First-principles data

1. free-standing slab model of the anatase (I41/amd) TiO2 (101) surface containing 6 cation layers, 2×1 cell, bare, doped with 1 Ce for Ti per 39 Å² cell, dopants in the middle layers: one-shot HSE06 on r2SCAN+rVV10 orbitals and geometries (remark: not checked against measurements) solution energy (taking up fluorite CeO2 and giving off rutile TiO2) 1.870 eV per Ce
2. substrate-free ZrO2 film 6 cation layers thick, cut parallel to the (101) plane of the tetragonal P42/nmc crystal, indexed on a 3.6 × 3.6 × 5.2 Å cell, bare, doped with 1 Ce for Zr per 45 Å² cell, dopants in the outermost cation layer: PBEsol on r2SCAN+rVV10 geometries (remark: not checked against measurements) E_sol per Ce (fluorite CeO2 → monoclinic ZrO2) -0.656 eV per Ce, dopant-induced shift in the vacuum-level step ΔE_vac (dopant side minus far side) -0.33 eV